According to PBE0-D3(BJ)//ωB97X-D3(BJ), the gas-phase dissociative electron attachment e⁻ + Ge(SH)3 → Ge(SH)2 + SH⁻ (remark: not checked against measurements) has a thermochemical reaction threshold ΔE(0 K) of -0.75 eV.
According to transition-state theory on r2SCAN-D4//PBE0-D3(BJ), the gas-phase reaction SiH3(OPh) → SiH2 + phenol (remark: not checked against measurements; the saddle lies below the separated products) has a log10 k$_{uni}$ (s⁻¹) in the high-pressure limit at 200 °C of -20.8, a log10 k$_{uni}$ (s⁻¹) in the high-pressure limit at 300 °C of -14.8 and a log10 k$_{uni}$ (s⁻¹) in the high-pressure limit at 400 °C of -10.5.
According to r2SCAN (VASP), As on Si's site at the stacking fault (4,1) on (0001) in SiC in P63mc (4H polytype, Zhdanov numbers counted towards the Si face, charge +1) has an arsenic Bader net charge at the nearest site to the fault plane of 1.3 e, a d$_{min}$(As–C) at the site closest to the fault plane of 1.927 Å, an As off-site displacement (site nearest the fault plane) of 0.00 Å, a Bader charge of As far from the fault of 1.3 e, a shortest nearest-neighbour distance d(As–C) at a site remote from the fault of 1.923 Å and an off-site shift Δr(As) at a site remote from the fault of 0.01 Å.
At the CCSD(T)//ωB97X-D3(BJ) level, the gas-phase dissociative ionization e⁻ + InMe2(SiH3) → InMe2⁺ + SiH3 + 2 e⁻ (remark: not checked against measurements) shows a thermochemical reaction threshold ΔE(0 K) of 8.52 eV.
At the RPBE//rev-vdW-DF2 level, the Ni(CH$_2$CHCH)* → Ni* + CH$_2$CHCH* step on aluminum/nickel-terminated NiAl(110) shows a barrier height from the adsorbed reactant to the transition state of 0.87 eV.
According to CCSD(T)//ωB97X-D3(BJ), the reaction TeO$_2$F(g) + e⁻ → TeOF⁻(g) + O(g) (remark: not checked against measurements) has a thermochemical reaction threshold ΔE(0 K) of 0.53 eV.
According to HSE06 + Boltzmann transport with a constant mean free path, AuCaCd in Pnma (relaxed using the r2SCAN functional, b the shortest axis and c the longest) (remark: not checked against measurements) has a three-axis average of the transverse orbital MR at a field-mean free path product of 100 T nm of 3.4 %, a three-axis average of the transverse orbital MR at a field-mean free path product of 1000 T nm of 60 %, an orbital LMR at B × MFP = 100 T nm (mean of three axes) of 1.5 % and an orbital LMR at B × MFP = 1000 T nm (mean of three axes) of 21 %.
At the scalar-relativistic r2SCAN level, an isolated neutral Fe–Pb atom pair (lowest-energy electronic state found) shows a gap from the lowest to the next electron configuration found with the atoms 0.35 Å apart of 0.10 eV, a gap from the lowest to the next electron configuration found with the atoms 0.4 Å apart of 0.05 eV, a gap from the lowest to the next electron configuration found with the atoms 0.45 Å apart of 0.85 eV, a gap from the lowest to the next electron configuration found with the atoms 0.7 Å apart of 0.29 eV, a gap from the lowest to the next electron configuration found with the atoms 0.8 Å apart of 0.97 eV and a gap from the lowest to the next electron configuration found with the atoms 0.9 Å apart of 0.49 eV.
At the rev-vdW-DF2//r2SCAN+rVV10 level, the reaction Ru(cymene)(chd) → C16H21Ru* + H* (by C-H scission; Ru(cymene)(chd) = (1,3-cyclohexadiene)(p-cymene)ruthenium) at a full inhibitor layer of acetylacetone (enol) (bound by Hacac → C5H7O2* + ½ H2; 2.5 per nm²), less one molecule per cell, on clean Ru(0001) (supercell area of 1.57 nm²) (remark: not checked against measurements; the top may be a constrained point on the way into the layer) shows a TS energy relative to separated reactants of 0.16 eV, a transition-state energy relative to the adsorbed state of 1.04 eV and a change in transition-state energy on inhibition, inhibited minus uninhibited, most favourable site on each surface of 1.99 eV.
According to HSE06 on r2SCAN geometries, a Ga atom (neighbours O at 1.88, 1.88, 1.96 and 2.34 Å; H at 1.55 Å; nearest metal Ga at 2.99 Å; 1.55 Å from the defect) at an O vacancy holding one H (charge 0; as H on metal; the missing O was bonded to 3 Ga; nearest metals Ga at 1.7 Å, Ga at 1.9 Å, Ga at 2.5 Å, Ga at 3.3 Å and Ga at 3.3 Å) in amorphous Ga$_2$O$_3$ (a-Ga$_2$O$_3$) (remark: not checked against measurements; a learned potential made the glass; this method's Ga and In couplings were 30 to 70% too small in two measured radicals; the isotropic part lacks core polarization; this form is never the stable one in HSE06) has an isotropic hyperfine parameter for ⁶⁹Ga of 321 MHz, a smallest-magnitude principal value of the ⁶⁹Ga hyperfine tensor of 307 MHz, a principal ⁶⁹Ga HFCC (middle in magnitude) of 307 MHz and a ⁶⁹Ga hyperfine coupling A$_{zz}$ (largest-magnitude principal value) of 348 MHz.
According to HSE06 ΔSCF on r2SCAN geometries, an O atom (neighbours Ga at 1.81 Å (which has 4 O), Ga at 1.83 Å (4 O), In at 2.26 Å (3 O); 2.77 Å from the defect) at an O vacancy holding one H (charge -1; as H on metal; the missing O was bonded to 4 In; nearest metals In at 1.9 Å, In at 2.0 Å, In at 2.5 Å, In at 2.7 Å and Ga at 3.6 Å) in low-density a-InGaZnO$_4$ (ρ = 5.53 g/cm³) (remark: not checked against measurements; a learned potential made the glass; metals trap two of the electrons, and in HSE06 such forms are almost never as stable as charge +1; includes a lasting rearrangement of the glass; without the cell's charged background, about 0.2 eV higher per unit of positive charge) has an O 1s XPS binding energy shift vs. the mean over O atoms in the defect-free film of 0.12 eV.
At the r2SCAN with HSE06 band edges level, the point defect $\mathrm{P_{Si}}$ in α-quartz silica in P3$_2$21 (remark: this method missed its lab check on levels) shows a ZPL energy for hole capture by the -1 charge state of 5.49 eV, a lattice reorganization energy λ (h⁺ capture, initial q = -1) of 3.11 eV and a luminescence band width at 300 K for capture of a hole by the defect with charge -1 of 1.08 eV.
According to DFT-r2SCAN, the point defect $\mathrm{Cd_{Mo}}$ in bcc molybdenum (remark: the same calculation in PBEsol missed its lab check) has a relaxation volume of 3.0 Å³, a formation energy sensitivity to equibiaxial tensile strain in the (110) plane, ∂E$_{form}$/∂ε of -56 meV/% and a strain coefficient of the formation energy for uniaxial stress along [100], tension positive of -26 meV/%.
At the DFT-HSE06 level, Heusler AlCu$_2$Zr (r2SCAN-relaxed structure) shows a specific Sharvin conductance, (001) plane of 0.559 ×10¹⁵ S/m², a specific Sharvin conductance, (110) plane of 0.599 ×10¹⁵ S/m² and a specific Sharvin conductance, (111) plane of 0.635 ×10¹⁵ S/m².
At the DD-PBE0 on HSE06 geometries level, the $\mathrm{Fe_{i}}$–$\mathrm{In_{Si}}$ complex in c-silicon (spin-3/2 center with charge 0 and roughly C_2v symmetry) shows a total net spin on iron atoms of 2.48 electrons, a total net spin on indium atoms of 0.07 electrons and a total net spin on silicon atoms of 0.45 electrons.
At the HSE06 ΔSCF on r2SCAN+rVV10 geometries level, a Cl atom (in Cl3Hf; bonded to Hf; one of 3 alike) of the adsorbed product of the step N-H* + HfCl4 → N-HfCl3* + HCl on NH$_2$/NH-terminated a-Si$_3$N$_4$ (4.3 NH$_2$ nm⁻², 4.3 NH nm⁻²) (coverage 0.86 × 10¹⁴ cm⁻²) (remark: not checked against measurements; one small patch, and a learned potential made the glass; the surface is metastable, as it has a lower form; the product may have lower forms) shows a Cl 2p3/2 binding energy shift relative to Cl bonded to Hf in gas-phase HfCl$_4$ of -3.55 eV.